Computed values

Formula & Theory & Remark & Ehrlich–Schwoebel barrier for exchange (step-descent saddle energy minus terrace saddle energy) [eV] \\
\hline
lone iridium adatom at a B step on Ir(111) whose edge has indium in every second site & RPBE & the same calculation in r2SCAN+rVV10 missed its lab check on barriers; the adatom is metastable, as it's lower once it enters or rearranges the surface; it may sink or react before it hops; the added element's arrangement is assumed & -0.134 \\